First-principles data

Q: What does MACE-MPA-0 (machine-learned potential) give for CoNiAs in F-43m, No. 216?
A: The lowest optical phonon at the zone centre (negative if imaginary) is 197.3 cm⁻¹.

Q: What does MACE-MPA-0 (machine-learned potential) give for CaPdS<sub>2</sub>O in Cmcm, No. 63?
A: The lowest optical phonon at the zone centre (negative if imaginary) is -80.25 cm⁻¹.

Task: estimate the PET-OMAD-S (machine-learned potential) result for Cs6RbKCu4P4 in Cm.
Answer: lowest optical phonon at the zone centre (negative if imaginary) 28.07 cm⁻¹

Q: What does PET-OMat-S (machine-learned potential) give for Y<sub>2</sub>PdAg in Fm-3m, No. 225?
A: The lowest optical phonon at the zone centre (negative if imaginary) is 53.28 cm⁻¹.

Task: estimate the DFT (r2SCAN) result for K2MgI4 in Cmmm.
Answer: lowest optical phonon at the zone centre (negative if imaginary) 39.43 cm⁻¹

Q: What does PET-OMat-S (machine-learned potential) give for TiV3Co8 in P-4m2?
A: The lowest optical phonon at the zone centre (negative if imaginary) is -70.07 cm⁻¹.

Task: estimate the DFT (PBEsol) result for BaPbTeO6 in P312.
Answer: lowest optical phonon at the zone centre (negative if imaginary) 87.52 cm⁻¹, mean electronic relative permittivity 3.926 and long-wavelength refractive index (mean over directions) 1.981

Q: What does DFT (PBEsol) give for YbAu<sub>2</sub> in P6/mmm, No. 191?
A: The lowest optical phonon at the zone centre (negative if imaginary) is 43.01 cm⁻¹.

Q: What does hybrid DFT (HSE06) give for CoNiAl2 in Fm-3m?
A: The lowest optical phonon at the zone centre (negative if imaginary) is 214.6 cm⁻¹.

Q: What does DFT (r2SCAN) give for Nb3CrAl2Ge2 in P3m1 (remark: not the ground state; doubtful)?
A: The lowest optical phonon at the zone centre (negative if imaginary) is 34.91 cm⁻¹.

Task: estimate the DFT (PBEsol) result for Ga<sub>4</sub>AlPN<sub>6</sub> in R3, No. 146.
Answer: lowest optical phonon at the zone centre (negative if imaginary) 105.7 cm⁻¹, mean electronic relative permittivity 7.752 and long-wavelength refractive index (mean over directions) 2.784

Task: estimate the SevenNet-0 (machine-learned potential) result for Cu<sub>8</sub>Ti<sub>3</sub> in C2/m, No. 12.
Answer: lowest optical phonon at the zone centre (negative if imaginary) 46.25 cm⁻¹